First-principles data

Within r2SCAN, Cd_Zn in BaIrZnIn [R3m] (1 out of 8) is found to have a density of electronic states g(E) within roughly 0.4 eV on either side of the Fermi level of 0.562 states/eV per atom. Within LDA, Cu_Ni in delta-Al₃Ni₂ (1 out of 18) (remark: doubtful: it includes the strain energy of another functional's geometry) is found to have a substitution energy of 0.87 eV. Within vdW-DF-C09, Y_Pd in delta-Pd₂Al₃ [P3̄m1] (1 out of 18) (remark: doubtful: it includes the strain energy of another functional's geometry) is found to have a substitution energy of 3.46 eV. Within LDA, the (001) surface of Pb3S2Se [Immm] (12.7 Å film) is found to have a computed band gap of 0.96 eV. Within PBEsol, TiMnFeCo [F4̄3m] is found to have an elastic stiffness c12 of 161.9 GPa, an elastic stiffness c44 of 110.2 GPa, a largest single-site spin moment (m_max) of 2.540 μ_B, a polycrystalline Poisson's ratio ν (Hill average) of 0.307, a vL (polycrystal) of 6.577 km/s and a polycrystalline shear wave velocity of 3.470 km/s. the TaNbPd (100) surface [P4/nmm] (6.5 Å thin film) was studied in HSE06 (remark: doubtful: it includes the strain energy of another functional's geometry), where its surface formation energy equals 2.75 J/m^2. Within LDA, Bi substituting for In in InGaZnO4 [R3m] (1 in 4) (remark: doubtful: it includes the strain energy of another functional's geometry) is found to have a substitution energy of 1.66 eV. Within r2SCAN, N substituting for S in a sheet of NiSeS (12.5% N) is found to have a density of electronic states g(E) within roughly 0.4 eV on either side of the Fermi level of 0.491 states/eV per atom. Within rVV10, a free-standing 2D crystal of ordered CrTeBr₀.₅I₀.₅ [Pmm2] (1-layer) is found to have a cleavage energy Ecl of 0.36 J/m^2. Within rVV10, TaWS₄ [Pmma] is found to have a compression modulus of 58 GPa. Within MACE-MPA-0 (machine-learned potential), Fe_Ni in Ti₄NiC₂ [Cmcm] (1 out of 6) is found to have a substitution energy of 0.52 eV. Within PBEsol, La_Sm in SmTlS₂ [R3̄m] (1 out of 7) is found to have a density of electronic states g(E) within roughly 0.4 eV on either side of the Fermi level of 1.533 states/eV per atom, a spin polarization near EF of 93.38 %, a total magnetization of the cell of 30.21 μ_B and a largest single-site spin moment (m_max) of 5.249 μ_B.